amorphous InGaZnO4 of low density (4.75 g/cm³), H atom (neighbours Ga at 1.66 Å (which has 4 O), Zn at 1.84 Å (4 O); nearest O at 2.49 and 2.62 Å) at an O vacancy holding one H (charge -1; as H on metal; the missing O was bonded to 1 In, 1 Ga and 2 Zn; nearest metals Zn at 1.7 Å, Ga at 2.0 Å, Zn at 2.3 Å, In at 2.5 Å and Zn at 3.2 Å) by r²SCAN (remark: such values missed their lab check, which had only other elements; a learned potential made the glass; it may ionize in a larger cell; metals trap two of the electrons, and in HSE06 such forms are almost never as stable as charge +1) => ²H C_Q 0.068 MHz, EFG tensor asymmetry 0.08